aqueous cleavage of the Si-N bond of Si(SiH3)(NH2)2-NHSiH3 (a cluster model of silicon-rich nitride) by water (helped by H3PO4), 3 additional explicit H₂O, etchant at 1 mol L⁻¹, associative reaction path / ωB97M-V/SMD//B3LYP-D4 (remark: this method missed its lab check; probably overstates the barrier, as another protonated group would leave first; another of the molecules may react from a side branch more easily; ωB97M-V's Si-N barriers are far below those from measured etch rates) / gas-phase ΔE$_{el}$ part of the activation Gibbs energy at 25 °C: 156.9 kJ/mol / solvation part of ΔG$_{act}$ (continuum model, T = 25 °C): -115.5 kJ/mol / zero-point correction to the Gibbs free energy barrier at 25 °C: -3.6 kJ/mol / thermal enthalpy contribution to ΔG‡ at 25 °C: -6.5 kJ/mol / entropy term (-TΔS) of the free energy barrier at 25 °C: 15.0 kJ/mol
gaseous NbF4(NHtBu), name: (tert-butylamido)tetrafluoroniobium / ωB97M-V//ωB97X-D3(BJ) (remark: not checked against measurements; the ion is at best metastable) / AIE: 9.01 eV
dissociation of adsorbed SiH$_3$Cl into adsorbed SiH$_3$ and Cl on the I-covered, Si-terminated TaSi$_2$(10$\bar{1}$2) surface (6.5 I nm⁻²), 1.53 nm² of surface per periodic cell / optB88-vdW//rev-vdW-DF2 (remark: the same calculation in rev-vdW-DF2 missed its lab check on clean surfaces' barriers; the surface itself rearranges; the layer rearranges into a higher form than its reference, and a lower one may exist; an adsorbed state may be short-lived; the barrier may be far too high, as the path may not begin at the reactant's lowest pose; the search may have missed a lower arrangement of the layer) / reverse activation energy relative to the separately adsorbed products: 0.61 eV
excess oxygen atom in a-Ir$_{45}$Ta$_{55}$, one cell, deepest site, nearby atoms: Ta (2.10, 2.12, 2.16, 2.23, 2.50 Å), ZPE omitted / RPBE on rescaled r2SCAN geometries (remark: not checked against measurements; the glass itself settled at a site, which makes this unsure; a most stable site has a host atom moved to another place, and a lower one may have been missed; a learned potential made the glass) / solution energy per atom at the most stable site relative to triplet O$_2$ gas: -3.48 eV
F⁻ attack on the Si-N bond of SiF$_2$-NH in the SiF$_2$NH(SiH$_2$NH)$_3$ ring, a silicon nitride cluster model, in water, 3 additional explicit H₂O, etchant at 1 mol L⁻¹, associative reaction path / ωB97M-V/SMD//B3LYP-D4 (remark: this method missed its lab check) / relative Gibbs energy of the pre-reactive complex (25 °C, separated reactants as zero): 24.3 kJ/mol / relative Gibbs energy of TS1 (Si-O bond forming and H transfer, 25 °C, separated reactants taken as zero): 51.1 kJ/mol / Gibbs free energy of the first intermediate (adduct) relative to the separated reactants at 25 °C: 27.2 kJ/mol / Gibbs energy ΔG of transition state 2 (transfer of hydrogen) relative to the infinitely separated reactants at 25 °C: 36.2 kJ/mol / ΔG of the second intermediate vs. separated reactants (adduct, 25 °C): 13.3 kJ/mol / ΔG(INT3, adduct) vs. separated reactants at 25 °C: 13.1 kJ/mol
amorphous LaAlO3, reaction La-O + H2 → La-H + H-O of one molecule with one La-O bond, mean over 3 typical bonds / r2SCAN on r2SCAN+rVV10 geometries (remark: the same calculation in r2SCAN+rVV10 missed its lab check on reaction energies; a learned potential made the glass; the search is unsure in glasses with a metal; at some sites the attacked bond doesn't fully break; at some sites it includes a lasting rearrangement of the glass) / overall reaction energy from the free gas molecule and guest-free glass to the product (negative if downhill): 1.62 eV
tungsten monocarbide (P$\bar{6}$m2, No. 187), structure type WC, shear plane (10$\bar{1}$1), shear direction [$\bar{1}$2$\bar{1}$0], other σ$_{ij}$ = 0 / DFT (PBEsol) / Cauchy shear stress at 1.4% shear strain: 3.78 GPa / Cauchy shear stress at 3.5% shear strain: 9.48 GPa / Cauchy shear stress at 7% shear strain: 18.5 GPa / Cauchy shear stress at 10.5% shear strain: 26.5 GPa / Cauchy shear stress at 14% shear strain: 33.2 GPa / Cauchy shear stress at 17.5% shear strain: 37.6 GPa
wurtzite ZnO (P63mc), Cu on Zn's site next to N on O's site, in its lowest form at each charge / DD-r2SCAN (remark: not checked against measurements) / lowest eigenvalue of the elastic dipole tensor in charge state +2, with the Fermi level at the VBM (positive for lattice expansion): 9.9 eV / intermediate principal value of the elastic dipole tensor (positive = expansive) for charge state +2, Fermi level at the VBM: 19.2 eV / most positive principal value of the elastic dipole tensor for charge state +2, Fermi level pinned at the VBM (positive for an expansive defect): 21.5 eV
α-cristobalite SiO2(101) with 4.9 Cl per nm², etch step (*O)3SiCl + HF(g) + HF(g) → (*O)2SiClF + *OH + HF(g) (HF breaking the Si-O back bond, with a second HF as the proton's relay), 1.63 nm² cell / rev-vdW-DF2//r2SCAN+rVV10 (remark: not checked against measurements) / co-adsorption energy of the two reactant molecules (negative if bound): -0.56 eV / reaction energy from separated reactants to separated products: 0.62 eV / energy of reaction for the most favourable site examined, with reactants and products at infinite separation: -0.29 eV / reaction energy before product desorption (relative to isolated reactants): 0.47 eV
monoclinic hafnium dioxide, Li-for-Hf substitution (Li$_\text{Hf}$), charge -1, C1 symmetry, atom: the defect's O, with 1 O, 1 Li and 1 Hf as neighbours / r2SCAN meta-GGA / on-site force constant along the stiffest axis (all other atoms fixed): 23.3 eV/Å² / on-site force constant along the intermediate principal axis (all other atoms fixed): 9.21 eV/Å² / minimum principal value of the onsite force-constant tensor Φ$_{ii}$ (all other atoms clamped): 4.04 eV/Å²
amorphous In-Ga-Zn oxide (In:Ga:Zn = 2:1:3), Zn atom (bonded to 4 O; 2.24 Å from the defect) at two interstitial H from a split H2 (charge 0; as one H on metal and a hydroxyl; the metals nearest to either H are Zn at 1.7 Å, Zn at 1.8 Å, Zn at 2.2 Å, In at 2.6 Å and In at 2.8 Å) / HSE06 on r2SCAN geometries (remark: such values missed their lab check; a learned potential made the glass) / QCC C_Q for Zn-67: 15.5 MHz
α-aluminium oxide (R$\bar{3}$c, No. 167), Se-for-O substitution (Se$_\text{O}$), q = +4, Se relaxed off-site to a vacancy–interstitial-like geometry, no electron–phonon scattering, defect density 1e20 cm⁻³ / r2SCAN + T-matrix and Boltzmann transport (remark: this method missed its lab check on dopants that give free carriers; the defect's scattering is probably a little low) / average phonon-defect scattering rate at 2 THz: 3.9 ns⁻¹ / average phonon-defect scattering rate at 3 THz: 54 ns⁻¹ / average phonon-defect scattering rate at 4 THz: 190 ns⁻¹ / average phonon-defect scattering rate at 6 THz: 400 ns⁻¹ / average phonon-defect scattering rate at 8 THz: 370 ns⁻¹ / average phonon-defect scattering rate at 12 THz: 300 ns⁻¹
SiC (polytype 4H, P63mc) with 7.6×10²⁰ cm⁻³ of V impurities at 1.56% occupancy of the Si sublattice, neutral dopant in a periodic supercell, quasi-cubic site with 4 C neighbors, undoped r2SCAN lattice parameters, C$_s$ site symmetry, without SOC / LAK on r2SCAN geometries (remark: not checked against measurements; another form is close in energy, and other methods may prefer it) / shift on doping of the fourth-lowest level into which the conduction band edge splits (minority spin): 0.088 eV / spectral weight of the fourth-lowest level into which the conduction band edge splits (minority spin): 13 %
adsorbate-free Ru (0001) facet, Cl atom (bonded to P) of intact adsorbed PCl3, coverage = 0.99/nm2 / r2SCAN ΔSCF on r2SCAN+rVV10 geometries (remark: its lab check passed, but had no case like this; at best metastable, as a reacted form is lower) / BE(Cl 2p3/2) relative to the Fermi edge with single-line experimental calibration: 199.09 eV
amorphous Si$_3$N$_4$ with 4.3 NH$_2$/nm² and 4.3 NH/nm², band of the antisymmetric Si-C stretch of CH3 bonded to Si (mixed with the antisymmetric Si-N stretch of N bonded to three Si; the higher in wavenumber of 2 such; one mode per cell) at the reacting site after the step N-H* + SiMe3(NMe2) → N-SiMe3* + HNMe2, cell covering 1.2 square nanometres / DFT (PBEsol) (remark: not checked against measurements; one small patch, and a learned potential made the glass; the product may have lower forms; less sure, as it couples to atoms that were held; rough, from few k-points) / absolute IR intensity A per cell (E ∥ surface, both directions summed): 130 km/mol
copper on the indium site with added hydrogen near the interface of a-HfO$_2$ on a-In$_2$O$_3$, at a depth of 3.2 Å in amorphous In$_2$O$_3$ from interface 1 / r2SCAN meta-GGA (remark: one site in one model; includes a wider rearrangement of the stack; its depth differs with its charge; not checked against measurements) / passivation reaction energy at the midgap Fermi level of amorphous In$_2$O$_3$, chemical potential set by H$_2$ molecules (negative if exothermic): -2.19 eV
I loss from HfI$_4$* to give HfI$_3$* and I* on the Si-terminated (210) facet of HfSi (axis convention b < c < a) / r2SCAN+rVV10//rev-vdW-DF2 (remark: this method puts whole depositions too far uphill) / reaction energy for separately adsorbed reactants and products: 0.03 eV
the gas-phase oxygen transfer Ir(Me-amd)(CO) + N2O → IrO(Me-amd)(CO) + N2, Me-amd: N,N'-dimethylacetamidinate / r2SCAN-D4//ωB97X-D3(BJ) (remark: the same calculation in ωB97M-V missed its lab check on transition metals' reaction enthalpies; strong spin-orbit coupling is left out) / ΔH$_r$(T = 298 K): -214.5 kJ/mol
the reaction Pt(PF3)4(g) + 4 O3(g) → Pt(s) + 4 POF3(g) + 4 O2(g) / ωB97M(2) with measured sublimation enthalpies (remark: the same calculation in ωB97M-V missed its lab check) / reaction enthalpy at 298 K: -17.32 eV
free-standing SnO$_2$(110) thin film (rutile, P42/mnm, 6 cation layers), 2×1 cell, bare, 2 In_Sn + 1 V_O per 43 Å² cell, dopants in the second cation layer / r2SCAN+rVV10 (remark: not checked against measurements) / mean Δ bond vector, doped vs undoped, in cation layer 1 from the dopant-side face: 0.18 Å / mean Δ bond vector, doped vs undoped, in cation layer 2 from the dopant-side face: 0.48 Å / mean Δ bond vector, doped vs undoped, in cation layer 3 from the dopant-side face: 0.05 Å / mean Δ bond vector, doped vs undoped, in cation layer 4 from the dopant-side face: 0.02 Å / mean Δ bond vector, doped vs undoped, in cation layer 5 from the dopant-side face: 0.01 Å / mean Δ bond vector, doped vs undoped, in cation layer 6 from the dopant-side face: 0.01 Å
decomposition of CH$_3$N(CH$_3$)CHC(CH$_2$)O* into CH$_3$N(CH$_2$)CHC(CH$_2$)O* and H* over Ni/Si-terminated NiSi(010) (lattice constants ordered b < a < c) / r2SCAN+rVV10//rev-vdW-DF2 (remark: not checked against measurements) / reaction energy for separately adsorbed reactants and products: -0.48 eV
O diffusion along the Σ13 symmetric tilt grain boundary of bcc W with boundary plane (431) and tilt axis [$\bar{1}$11] / RPBE (remark: the same calculation in r2SCAN missed its lab check) / segregation energy, E$_{seg}$, with respect to the most stable bulk site in W (negative for attraction): -2.78 eV
clean Si(001)-(2×1) surface, ε$_{xx}$ = ε$_{yy}$ = +3.0%, reaction N (adatom) + Si (top layer) → N (top layer) + Si (adatom) (incorporation of an adatom), cell cross-section 2.51 nm² parallel to the surface / RPBE//r2SCAN+rVV10 (remark: not checked against measurements; a bare dimer is flat rather than buckled in some state; its electronic state is in doubt; on this stretched face a flat dimer may be lower) / energy of incorporation, negative when favorable: 0.26 eV
2H-molybdenum(IV) selenide, Cu-for-Mo substitution (Cu$_\text{Mo}$) / r2SCAN+rVV10 with HSE06 band edges (remark: this method missed its lab check) / lower limit of the stable charge states: -2 e
gallium(III) phosphide (F$\bar{4}$3m, No. 216), interstitial H at the P core of the Lomer edge dislocation, Burgers vector 1/2⟨110⟩, line along ⟨110⟩, glide plane (001), core structure: 5/7 ring, one defect per 15.4 Å of line / r2SCAN meta-GGA (remark: this method missed its lab check in Si; may be much too strong, as the cell's other dislocations add to the shear; includes the potential of a charged line, which depends on the cell; the crystal between the cell's cores is strongly sheared) / defect–dislocation binding energy at midgap E$_F$, q = -1 at the core and q = +1 in the bulk, positive for attraction: 1.30 eV / segregation energy to the dislocation for charge state +1, sign chosen so that positive means attraction: 0.47 eV / segregation energy to the dislocation for charge state -1, sign chosen so that positive means attraction: 1.51 eV
1,3-cyclohexadiene/Ir(100) adsorption system, chd: 1,3-cyclohexadiene / detailed balance with unit sticking on optB88-vdW//rev-vdW-DF2 (remark: the same calculation in rev-vdW-DF2 missed its lab check on binding energies) / log10(k$_d$/s⁻¹) for desorption at 200 °C: -11.6 / log10(k$_d$/s⁻¹) for desorption at 300 °C: -6.3 / log10(k$_d$/s⁻¹) for desorption at 400 °C: -2.7
acetylacetone (enol) adsorbed on GaN(10-10), with one NH2 on each top Ga and one H on each top N, coverage 1.01 × 10¹⁴ cm⁻², molecular state / r2SCAN+rVV10 (remark: at best metastable, as a reacted form is lower in r2SCAN+rVV10) / slab deformation energy: 0.07 eV / E$_{def}$(adsorbate): 0.01 eV / interaction energy of the strained adsorbate and surface in the distortion/interaction analysis: -0.69 eV / nonlocal dispersion component of E$_{ads}$: -0.36 eV
gas-phase dissociative ionization e⁻ + TeH(OtBu) → TeH + OtBu⁺ (rearranged) + 2 e⁻ / B2GP-PLYP-D3(BJ)//ωB97X-D3(BJ) (remark: not checked against measurements) / 0 K thermochemical threshold energy: 7.94 eV
Y-W co-doped m-ZrO$_2$ (P21/c), 6.25 cat% Y and 3.12 cat% W, zero pressure, one Zr$_{29}$Y$_2$WO$_{64}$ SQS / HSE06 on r2SCAN+rVV10 geometries (remark: not checked against measurements) / calculated energy band gap (counting any defect levels): 3.95 eV
bare monoclinic ZrO$_2$($\bar{1}$11) substrate, ordered monolayer of the phosphonic acid C11H26NO3P (R-PO(OH)2 → RPO3H* + H*, R = 11-aminoundecyl, H* on a surface anion), packing density 4.51 molecules/nm², 2 per supercell / optB88-vdW on rev-vdW-DF2 geometries (remark: not checked against measurements; a proton has passed between the heads, so the equation gives their average form) / energy of reaction per attached molecule starting from the unfunctionalised substrate and the gas (negative if downhill): -3.96 eV
Si–Ge bond cleavage in SiH$_2$(GeH$_3$)-GeH$_3$ (a cluster model of SiGe) by aqueous F⁻ in the presence of NH$_4$⁺, 1 M pre-complexed etchant, +3 explicit H2O, associative route / r2SCAN-D4/SMD//B3LYP-D4 (remark: this method missed its lab check) / Gibbs free energy of the product complex relative to the separated reactants at 25 °C: -2.6 kJ/mol
cubic scandium(III) oxide (Ia$\bar{3}$, No. 206), H-Al pair (H$_\text{i}$–Al$_\text{Sc}$), charge +1, on the Sc site with 6 O at 2.12 Å, atom: O with 1 H at 0.99 Å, 1 Al at 2.06 Å, 3 Sc at 2.24 to 2.39 Å and 1 O at 2.60 Å, 1.0 Å from the defect / r2SCAN ΔSCF (remark: such values missed their lab check) / change in oxygen 1s binding energy from its perfect-crystal value: 2.43 eV / initial-state contribution to the O 1s core-level shift relative to the perfect crystal: 1.69 eV / final-state contribution to the O 1s core-level shift relative to the perfect crystal: 0.74 eV